| formula | symmetry | system | method | remark | result |
|---|---|---|---|---|---|
| Rh | Fm-3m | (111) cleavage through a layer of substitutional Zr on Rh sites, Zr areal density 4.0 nm⁻², i.e. 1 per 4 in-plane primitive cells, uncharged cell, interlayer spacing 2.19 Å at the cut | RPBE on rescaled r2SCAN geometries | not checked against measurements; may be of another magnetic state | relaxed cleavage energy (sum over both faces) 3.66 J m-2 |
| HfSe2 | P-3m1 | cleavage fracture on (10-10) planes, 1T polytype, cleaved between atomic planes 1.08 Å apart, Se-terminated on both sides | rev-vdW-DF2 on rescaled r2SCAN+rVV10 geometries | not checked against measurements | Griffith work of fracture after relaxation in a 1×1 in-plane cell (both fracture surfaces together) 1.356 J m-2; ideal work of separation W_sep to create two unrelaxed surfaces 1.865 J m-2; peak traction for rigid separation, estimated at the r2SCAN+rVV10 peak opening 12.7 GPa |
| Cu | Fm-3m | (100) cleavage through a layer of substitutional Ti on Cu sites, Ti areal density 3.92 nm⁻², i.e. 1 per 4 in-plane primitive cells, uncharged cell, interlayer spacing 1.79 Å at the cut | RPBE on rescaled r2SCAN geometries | not checked against measurements | relaxed cleavage energy (sum over both faces) 2.71 J m-2 |
| Ru | P63/mmc | (0001) cleavage through a layer of substitutional Al on Ru sites, Al areal density 5.26 nm⁻², i.e. 1 per 3 in-plane primitive cells, uncharged cell, interlayer spacing 2.13 Å at the cut | r2SCAN+rVV10 on r2SCAN geometries | not checked against measurements | relaxed cleavage energy (sum over both faces) 5.56 J m-2 |
| Co | P63/mmc | (0001) cleavage through a layer of substitutional Pt on Co sites, Pt areal density 4.78 nm⁻², i.e. 1 per 4 in-plane primitive cells, uncharged cell, interlayer spacing 1.98 Å at the cut | r2SCAN+rVV10 on rescaled PBEsol geometries | not checked against measurements | relaxed cleavage energy (sum over both faces) 4.65 J m-2 |
| Mg | P63/mmc | cleavage fracture on (10-11) planes, cleaved between atomic layers spaced 2.02 Å apart | DFT-r2SCAN | not checked against measurements | Griffith work of fracture after relaxation in a 1×1 in-plane cell (both fracture surfaces together) 1.44 J m-2; ideal work of separation W_sep to create two unrelaxed surfaces 1.448 J m-2; theoretical cohesive strength for rigid-block separation 8.39 GPa; opening displacement at peak traction 0.74 Å; ideal work of separation per severed bond (no relaxation) 0.24 eV |
| CrSi2 | P6222 | cleavage fracture on (0001) planes, C40, Cr–Si/Cr–Si cleavage, interplanar distance 2.10 Å at the cut | HSE06 on r2SCAN geometries | not checked against measurements | Griffith work of fracture after relaxation in a 1×1 in-plane cell (both fracture surfaces together) 3.21 J m-2 |
| Mo | Im-3m | cleavage fracture on (210) planes, for a stepped cleave in a cell measuring 3.15 by 14.09 Å | DFT-r2SCAN | not checked against measurements; r2SCAN probably overstates the clean faces' magnetism | relaxed work of separation W_sep for the lowest-energy structure found with r2SCAN (both surfaces combined) 6.67 J m-2 |